Within TASK on r²SCAN+rVV10 geometries, a ferroelectric Pca2_1 Hf$_{0.5}$Zr$_{0.5}$O$_2$(111) film sandwiched between Ru(0001) electrodes under short-circuit conditions (6 cation planes thick, ordered alloy, hcp Ru strained to fit the film, abrupt single-domain model, polarization counted from cubic fluorite, with 1/2 O removed for each outermost cation at its top interface, at the top electrode) (remark: the same calculation in r2SCAN+rVV10 missed its lab check; includes any change in the interface's bonding) is found to have an electron barrier change ΔΦ$_n$ upon polarization switching (away from the electrode minus toward it) of 0.03 eV.
Within RPBE on r²SCAN+rVV10 geometries, a shorted capacitor of tetragonal (P4mm) KNbO3 (001) between Pt(001) electrodes (17 cation planes thick, ending in NbO2, fcc Pt strained to fit the film, abrupt single-domain model) (remark: the same calculation in r2SCAN+rVV10 missed its lab check; sensitive to the k-mesh; carriers spilled into the film in r2SCAN+rVV10, so barriers and fields reflect a pinned band edge, not the interface; includes any change in the interface's bonding) is found to have an electron barrier change ΔΦ$_n$ upon polarization switching (away from the electrode minus toward it) of 0.47 eV.
Within LDA on r²SCAN+rVV10 geometries, a shorted capacitor of tetragonal (P4mm) PbZr0.5Ti0.5O3 (001) between VO2-ended SrVO3(001) electrodes (17 cation planes thick, ending in PbO, ordered alloy, cubic perovskite SrVO3 strained to fit the film, abrupt single-domain model) (remark: the same calculation in r2SCAN+rVV10 missed its lab check; sensitive to spin; a band edge is near the Fermi level in r2SCAN+rVV10, so carriers may spill into the film; includes any change in the interface's bonding) is found to have an electron barrier change ΔΦ$_n$ upon polarization switching (away from the electrode minus toward it) of 1.07 eV.
a wurtzite-type Al$_{0.67}$Sc$_{0.33}$N(0001) capacitor with Ta-terminated TaC(111) electrodes at zero bias (8 cation layers thick, ordered alloy with minority cations in zigzag chains, rock-salt TaC strained to match the film, abrupt interfaces, single domain) was studied in spin-polarized r²SCAN+rVV10 on geometries relaxed without spin (remark: the same calculation in r2SCAN+rVV10 missed its lab check; carriers spilled into the film in r2SCAN+rVV10, so barriers and fields reflect a pinned band edge, not the interface; includes any change in the interface's bonding), where its electron barrier change ΔΦ$_n$ upon polarization switching (away from the electrode minus toward it) equals 1.24 eV.